Calculated properties

| crystal | symmetry | case | functional | remark | result |
|---|---|---|---|---|---|
| RuPtNi2Al4 | P4mm | (110) surface, 4.2 Å film | PBEsol | - | electron work function 4.91 eV |
| trigonal Ni3Pd3GeSi2 | P31m | cobalt-for-silicon substitution, substitution level 1/6 | r2SCAN | doubtful: it includes the strain energy of another functional's geometry | energy of substitution 2.34 eV |
| CaCuBi | Pnma | (010) surface, 9.2 Å film | HSE06 | - | electron affinity (EA) 3.25 eV |
| tetragonal strontium iridium germanide (SrIr2Ge2) | I4/mmm | (100) slab, 8.4 Å thin film | HISS | doubtful | electron work function 4.07 eV |
| tetragonal zirconium silicide (Zr2Si) | I4/mmm | (100) slab, 5.8 Å thin film | PBEsol | - | average DOS within approximately ±0.2 eV of the Fermi level 1.091 states/eV per atom |
| triclinic ReSeTe | P-1 | - | rVV10 | without LO-TO splitting | ω_max(Γ) 278 1/cm |
| tetragonal tungsten boride (W2B) | I4/mcm | gallium-for-tungsten substitution, substitution level 1/16 | AM05 | doubtful: it includes the strain energy of another functional's geometry | energy of substitution 1.28 eV |
| BiSbSeTe2 | R-3m | sheet, 3 layers | rev-vdW-DF2 | - | harmonic mean of the directional hole effective masses 0.355 mₑ |
| trigonal intermetallic CoPdNi4 | P3m1 | (11-20) slab, 5.1 Å thin film | HSEsol | doubtful: it includes the strain energy of another functional's geometry | surface energy per unit area 1.82 J m⁻² |
| monoclinic barium ruthenium oxide (BaRu2O8) | C2/m | - | r2SCAN | - | average DOS within approximately ±0.4 eV of the Fermi level 0.452 states/eV per atom; spin polarisation in the vicinity of the Fermi level 87.11 %; maximum local spin moment 0.455 Bohr magnetons |
| hexagonal palladium tungsten phosphide (PdWP2) | P63/mmc | - | PBEsol | - | mean atomic volume 14.8 Å3/atom |
| cubic intermetallic PdAl2 | Fm-3m | manganese-for-aluminum substitution, substitution level 1/32 | HSE06 | - | spin polarisation in the vicinity of the Fermi level -0.07 %; total spin moment ms of the cell 4.629 Bohr magnetons; maximum local spin moment 4.453 Bohr magnetons |
| trigonal intermetallic Rh2CoAl | P3m1 | (11-20) slab, 5.4 Å thin film | PBEsol | - | average DOS within approximately ±0.2 eV of the Fermi level 1.250 states/eV per atom; spin polarisation in the vicinity of the Fermi level -12.20 %; maximum local spin moment 1.515 Bohr magnetons |
| tetragonal hafnium germanide (Hf2Ge) | I4/mcm | palladium-for-germanium substitution, x_Pd = 12.5% | r2SCAN+SOC | - | average DOS within approximately ±0.4 eV of the Fermi level 0.570 states/eV per atom |
| tetragonal intermetallic FeCo8 | I4/mmm | - | PBEsol+DMFT | - | largest long-lived d-shell local moment in the paramagnetic state 1.702 Bohr magnetons; largest instantaneous d-shell moment m_inst 2.348 Bohr magnetons; mass enhancement factor 2.296 |
| orthorhombic CdMg2S2Se | Cmc21 | (010) slab, 3.6 Å thin film | r2SCAN | - | surface energy per unit area 0.42 J m⁻² |
| tetragonal lead cadmium mercury selenide (PbCdHg2Se4) | I-42m | - | PBEsol | doubtful | one-third of the trace of the high-frequency dielectric tensor 9.525; n_avg (long-wavelength limit, mean over directions) 3.086 |
| cubic strontium aluminum niobium oxide (Sr2AlNbO6) | Fm-3m | yttrium-for-niobium substitution, substitution level 1/4 | r2SCAN | doubtful | total spin moment ms of the cell 1.999 Bohr magnetons |
| cubic intermetallic Mo6PtGa | Pm-3 | neutral molybdenum on the gallium site, pure-element reservoirs, 32-atom supercell | optB88-vdW | doubtful: it includes the strain energy of another functional's geometry | defect formation enthalpy ΔHf 1.23 eV |
| cubic scandium zirconium sulfide (Sc6ZrS8) | Fm-3m | selenium-for-sulfur substitution (6-fold site), substitution level 1/32 | PBEsol | doubtful | energy of substitution 0.80 eV |
| rhombohedral Mo2S3Se | R3m | neutral molybdenum monovacancy (site 1 of 4), pure-element reservoirs, 36-atom supercell | SevenNet-l3i5+D3(BJ) (machine-learned potential) | doubtful | defect formation enthalpy ΔHf 4.99 eV |
| orthorhombic indium gallium selenide (In3GaSe4) | Pmm2 | tin-for-gallium substitution, substitution level 1/4 | r2SCAN+D3(BJ) | - | cell parameter a 4.008 Å; b-axis lattice constant 16.82 Å; cell parameter along the c axis 6.869 Å; mean dopant–neighbour distance over the 4 closest atoms 2.706 Å; change in average atomic volume 1.460 % |
| In2AsBi | I-42d | - | HSE06 | - | calculated E_gap 0.00 eV |
| tetragonal PdLaGeN | P4/nmm | - | PBEsol | - | formation energy from the elements -1.00 eV per atom |
| orthorhombic Ga8P6AsSb | Amm2 | neutral gallium on the phosphorus site (site 3 of 3), pure-element reservoirs, 32-atom supercell | PET-OMat-S (machine-learned potential) | - | defect formation enthalpy ΔHf 1.76 eV |
| U4ReOsAl6 | P-3m1 | (10-10) surface, 9.0 Å film | PBEsol | - | average DOS within approximately ±0.2 eV of the Fermi level 1.552 states/eV per atom; spin polarisation in the vicinity of the Fermi level 14.28 %; maximum local spin moment 0.951 Bohr magnetons |
| tetragonal intermetallic MnNi2Al3 | P4/mmm | (110) slab, 7.9 Å thin film | PBEsol | - | surface energy per unit area 1.94 J m⁻² |
| tetragonal hafnium iron platinum antimonide (Hf2FePtSb2) | I-42d | - | LDA | - | calculated E_gap 1.18 eV |
| cubic hafnium gold sulfide (Hf4AuS8) | F-43m | (001) slab, 5.2 Å thin film | PBEsol | - | average DOS within approximately ±0.2 eV of the Fermi level 0.498 states/eV per atom |
| rhombohedral intermetallic SrAgCu2 | R3m | - | PBEsol | - | minimum optical phonon frequency ω_min at the Γ point (imaginary modes negative) 74.89 1/cm |
| FeCo6Ni5 | Immm | (001) surface, 5.2 Å film | r2SCAN | - | surface energy per unit area 2.47 J m⁻² |
| intermetallic Mg2Sc3Pd4 | - | (0001) film, around 9 Å in thickness, indices relative to the ordered structure's axes, outermost Sc exchanged for Y | r2SCAN | - | electron work function 2.57 eV |